According to r²SCAN, NbVPd14 (space group P4/mmm) has a mean Bader atomic volume of niobium of 12.2 Å^3, a mean Bader atomic volume of vanadium of 9.9 Å^3 and a mean Bader atomic volume of palladium of 15.5 Å^3.
At the r²SCAN level, Ca3Pt7Au2 (space group R-3m) shows a mean Bader atomic volume of calcium of 13.0 Å^3, a mean Bader atomic volume of platinum of 20.9 Å^3 and a mean Bader atomic volume of gold of 20.1 Å^3.
At the r²SCAN level, the Nb-Rh-Cu compound Nb5Rh4Cu (space group P4/mmm) shows a mean Bader atomic volume of niobium of 13.9 Å^3, a mean Bader atomic volume of rhodium of 17.5 Å^3 and a mean Bader atomic volume of copper of 15.1 Å^3.
According to r2SCAN+rVV10, ClI2In3 (space group I4/mmm) has a mean Bader atomic volume of indium of 32.0 Å^3, a mean Bader atomic volume of iodine of 47.2 Å^3 and a mean Bader atomic volume of chlorine of 35.8 Å^3.
At the r²SCAN level, the Ba-Pd-Bi compound BaPd3Bi2 (space group C2/m) shows a mean Bader atomic volume of barium of 26.6 Å^3, a mean Bader atomic volume of palladium of 21.8 Å^3 and a mean Bader atomic volume of bismuth of 26.8 Å^3.
According to r2SCAN+rVV10, Br8CsH2U (space group P-1) has a mean Bader atomic volume of cesium of 39.0 Å^3, a mean Bader atomic volume of uranium of 18.5 Å^3, a mean Bader atomic volume of hydrogen of 5.3 Å^3 and a mean Bader atomic volume of bromine of 37.9 Å^3.
According to r2SCAN+rVV10, CsRbGeSe3 (space group C2/m) has a mean Bader atomic volume of cesium of 40.0 Å^3, a mean Bader atomic volume of rubidium of 29.4 Å^3, a mean Bader atomic volume of germanium of 16.1 Å^3 and a mean Bader atomic volume of selenium of 41.8 Å^3.
According to r2SCAN+rVV10, C6H4Cl5NSTe2 (space group P-1) has a mean Bader atomic volume of carbon of 10.7 Å^3, a mean Bader atomic volume of hydrogen of 6.1 Å^3, a mean Bader atomic volume of nitrogen of 13.7 Å^3, a mean Bader atomic volume of tellurium of 23.0 Å^3, a mean Bader atomic volume of sulfur of 25.1 Å^3 and a mean Bader atomic volume of chlorine of 31.9 Å^3.